Computed values

At the r²SCAN+rVV10 level, the etch step (*O)3Si(CH3) + HF(g) + H2O(g) → (*O)2SiF(CH3) + *OH + H2O(g) (HF breaking the Si-O back bond, with H2O as the proton's relay) on a-SiO2 (4.1 Si-CH3/nm²) (Si center with bond distances of 1.61, 1.64 and 1.66 Å to O and 1.84 Å to C before reaction, 1.66 Å bond cleaved, 1.45 nm² simulation cell) (remark: may include the release of crowding strain; one patch of a glass that a learned potential made; one site of one small amorphous model) shows a ΔE_ZPE (separated reactants → separated products) of 0.07 eV.